Computed values

At the DFT (r2SCAN) level, Ge substituting for In in Mg2NbRh4In (P4/mmm) (1 in 4) shows a unit-cell parameter a of 4.373 Å, a c lattice constant of 6.353 Å, a mean dopant–neighbour distance over the 14 closest atoms of 2.854 Å and a relative variation of the volume per atom of -1.351 %.
At the r2SCAN+rVV10 level, substitutional Mo on the Sn site (MoSn) in SnSb₂Te₄ (No. 166) (on 1 of 4 sublattice sites) shows a unit-cell parameter a of 4.343 Å, a c lattice constant of 41.23 Å, a mean dopant–neighbour distance over the 6 closest atoms of 2.864 Å and a relative variation of the volume per atom of -1.537 %.